Calculated properties

orthorhombic AsO2 in Pnma, atomically thin sheet, thickness of 2 layers / HSEsol / ionization potential 9.95 eV
KAuCl2 in C2/m, (100) surface, 16.3 Å film / DFT-PBEsol / mean distance to the nearest neighbour 2.464 Å / shortest distance between two atoms 2.249 Å
SrCa3Cu4 in P3m1, (11-20) surface, 6.2 Å film / HISS / calculated band gap 0.00 eV
Mn2AlB2 MAB phase in Cmmm, substitutional Ga impurity at the B site (Ga_B), substitution level 1/10 / DFT-HSE06 (remark: doubtful: it relaxed to a cell whose proportions differ from the given one's by over 8%) / density of states within about 0.4 eV of the Fermi level 0.272 states/eV per atom / spin polarisation near the Fermi level 2.51 % / net spin moment of the cell 35.52 μB / largest spin moment on one atom 3.801 μB
Cu6Zn in R-3 / DFT-PBEsol / bulk modulus 160 GPa
tetragonal Zr4Mn (101) in I4/m, 8.9 Å slab / v2-sregTM / density of states within about 0.2 eV of the Fermi level 1.101 states/eV per atom
hexagonal Sc3Ir2CoSn3 in P-62m, neutral Sc monovacancy (V_Sc), pure-element reservoirs, 27-atom supercell / DFT-PBEsol / formation energy 3.75 eV
monoclinic Ir2Co5 (001) in C2/m, 11.2 Å slab / DFT-r2SCAN / calculated band gap 0.00 eV
monoclinic CuAlSSe (010) in Cc, 11.5 Å slab / DFT-PBEsol / surface energy 0.53 J/m²
orthorhombic NbPtSi in Pnma, substitutional Ta impurity at the Nb site (Ta_Nb), substitution level 1/8 / WC / density of states within about 0.4 eV of the Fermi level 0.565 states/eV per atom
trigonal Ag2HfCl6 in P-31m, atomically thin sheet, thickness of 4 layers / SevenNet-l3i5+D3(BJ) (machine-learned potential) / cleavage energy 0.21 J/m²
orthorhombic Pt3Si (001) in Pnma, 11.0 Å slab / DFT-r2SCAN / surface energy 1.78 J/m²
hexagonal Ti6ZnTe2 in P-62m / DFT-PBEsol / lowest optical phonon at the zone centre (negative if imaginary) 91.45 cm⁻¹
orthorhombic ScPoBr in Pmmn / SCAN / calculated widest gap near the Fermi level 0.301 eV / calculated gap between filled and empty levels 0.301 eV
orthorhombic MgCd2Hg2Te5 (010) in Imm2, 4.6 Å slab / DFT-HSE06 / calculated band gap 2.30 eV
monoclinic ordered Cd0.5Hg0.5Te in P2_1/c / HSE06+D3(BJ) / calculated widest gap near the Fermi level 1.333 eV / calculated gap between filled and empty levels 1.333 eV
MgLa2CoC in P4/mmm, Si substituting for C, 1 in 6 / DFT-PBEsol / density of states within about 0.4 eV of the Fermi level 0.719 states/eV per atom
rhombohedral MgCN2 in R-3m, substitutional Se impurity at the Mg site (Se_Mg), dopant: Se, 6.25% / DFT-r2SCAN / calculated widest gap near the Fermi level 2.247 eV / calculated gap between filled and empty levels 2.247 eV
rhombohedral AgCu8 (10-11) in R-3, 7.6 Å slab / DFT-r2SCAN / work function 4.37 eV
orthorhombic Cs2ZnSi in Cmcm, neutral interstitial Cu (Cu_i), pure-element reservoirs, 32-atom supercell / PET-OMat-S (machine-learned potential) / formation energy 1.24 eV
trigonal Li2BaCaP2 in P-3m1, substitutional Rb impurity at the Ba site (Rb_Ba), substitution level 1/4 / DFT-r2SCAN (remark: doubtful) / lattice constant c 7.885 Å
trigonal Ti4In2CO in P-3m1, substitutional N impurity at the C site (N_C), substitution level 1/4 / mBEEF / density of states within about 0.4 eV of the Fermi level 0.555 states/eV per atom
monoclinic Sr3Au2Al7 in C2/m, substitutional Hg impurity at the Al site (Hg_Al) (7-fold site), substitution level 1/21 / SG4 / density of states within about 0.4 eV of the Fermi level 0.429 states/eV per atom
orthorhombic ordered Si0.5Ge0.25Sn0.25 in Fmm2, substitutional Co impurity at the Si site (Co_Si), substitution level 1/16 / DFT-HSE06 / calculated gap between filled and empty levels 0.000 eV
MgTi2Ir2, film, in (101) orientation,, ~11 Å thick, indexed on the ordered crystal's axes / DFT-r2SCAN / density of states within about 0.2 eV of the Fermi level 0.676 states/eV per atom
trigonal Ba2Rh in P-3m1, neutral interstitial C (C_i), 36-atom supercell, Ba-rich conditions / DFT-PBEsol / formation energy 0.23 eV
monoclinic Ba2Mg2ScBi4 (001) in C2/m, 21.6 Å slab / DFT-HSE06 / density of states within about 0.2 eV of the Fermi level 0.199 states/eV per atom
monoclinic Al2S2ClBr in Cm, neutral S monovacancy (V_S) (site 2 of 2), 36-atom supercell / HSE06+D3 / mean outward shift of the defect site's first shell of neighbours -0.099 Å / largest shift of a host atom 0.511 Å
hexagonal Pd3In (10-10) in P6_3/mmc, 9.8 Å slab / HSE12 / calculated band gap 0.00 eV
monoclinic ZrO2 in P2_1/c, substitutional Ru impurity at the Zr site (Ru_Zr), dopant: Ru, 25% / HISS / calculated widest gap near the Fermi level 2.890 eV / calculated gap between filled and empty levels 2.890 eV / net spin moment of the cell 2 μB / largest spin moment on one atom 1.352 μB [measured: undoped ZrO2 (monoclinic, P21/c): band gap = 5.83 eV (direct)]
cubic CoAgAl2 in Fm-3m / DFT-PBEsol / formation energy -0.21 eV per atom
hexagonal Rb2GeF6 in P6_3mc, substitutional Ra impurity at the Rb site (Ra_Rb) (site 1 of 2), substitution level 1/8 / DFT-HSE06 / calculated widest gap near the Fermi level 4.828 eV / calculated gap between filled and empty levels 1.349 eV